First-principles data

crystal, system, theory, remark, electron work function [eV]
SnBiSbSe4, "germanium substitutional on bismuth (Ge_{Bi}) in a sheet, site fraction 1/4", PBE+D3(BJ), doubtful, 5.4